First-principles data

r²SCAN+rVV10 predicts that CsFe(CN)3 [Fm-3m] has a ρ of 3.25 g cm⁻³ and a cohesive energy per atom of 5.60 eV per atom.